Calculated properties

With PET-OMat-S (machine-learned potential), we obtain for ordered InSb0.5As0.5 (space group I-42m) a ΔH_f of -0.16 eV/atom.
With PBEsol, we obtain for NiPdFeMn (space group P4mm) a ΔH_f of 0.00 eV/atom.
Calculations on W5TiN6 (space group C2/m) with PET-OMat-S (machine-learned potential) yield a ΔH_f of -0.28 eV/atom.
With PBEsol, we obtain for GeTiO4 (space group P-421m) a ΔH_f of -2.43 eV/atom.
With PBE+D3(BJ), we obtain for BiS2 (space group Pa-3) a ΔH_f of -0.15 eV/atom.
With rVV10, we obtain for Au5HCl4 (space group I4/mmm) a ΔH_f of -0.04 eV/atom.
Calculations on NbRuSe4 (space group P-6m2) with PBE (remark: doubtful: it includes the strain energy of another functional's geometry) yield a ΔH_f of -0.50 eV/atom.
Calculations on Ta2B (space group P-3m1) with r²SCAN (remark: doubtful: it includes the strain energy of another functional's geometry) yield a ΔH_f of -0.42 eV/atom.
Calculations on AgWK2I6 (space group Fm-3m) with PET-MAD-S 1.6 (machine-learned potential) yield a ΔH_f of -0.68 eV/atom.
Calculations on AlB3N4 (space group Imm2) with PBE+D3(BJ) yield a ΔH_f of -0.83 eV/atom.
With PBEsol, we obtain for Ga2BC2 (space group I4/mmm) a ΔH_f of 0.70 eV/atom.
Calculations on a sheet of AgBr with PBEsol yield a ΔH_f of -0.36 eV/atom.
With PET-MAD-S 1.6 (machine-learned potential), we obtain for AuCs2AsCl6 (space group Fm-3m) a ΔH_f of -1.32 eV/atom.
With SevenNet-0 (machine-learned potential), we obtain for ordered PbSe0.5Te0.5 (space group P3m1) a ΔH_f of -0.43 eV/atom.
With PBEsol, we obtain for Na2AgMnF6 (space group Fm-3m) a ΔH_f of -2.15 eV/atom.
With PBE+U, we obtain for Re2CrCa4O12 (space group R-3m) a ΔH_f of -2.67 eV/atom.